We ran LAK on r²SCAN geometries on the 24 Zn atoms in amorphous 3:1:2 indium-gallium-zinc oxide (undefected host, quenched structure no. 3) (remark: such values missed their lab check; a learned potential made the glass) and found that its average absolute nuclear quadrupole coupling constant C_Q of ⁶⁷Zn across all sites is 24.4 MHz, its average magnitude of C_Q(⁶⁷Zn) for the 18 Zn atoms bonded to 4 O is 24.5 MHz and its average magnitude of C_Q(⁶⁷Zn) for the 5 Zn atoms bonded to 5 O is 19.6 MHz.
We ran DFT-r2SCAN on the 36 Zn atoms in amorphous Ga-Zn oxide (Ga:Zn = 1:1) (defect-free, quenched sample 2) (remark: such values missed their lab check; a learned potential made the glass) and found that its average absolute nuclear quadrupole coupling constant C_Q of ⁶⁷Zn across all sites is 22.4 MHz, its average magnitude of C_Q(⁶⁷Zn) for the 30 Zn atoms bonded to 4 O is 22.0 MHz and its average magnitude of C_Q(⁶⁷Zn) for the 5 Zn atoms bonded to 5 O is 21.0 MHz.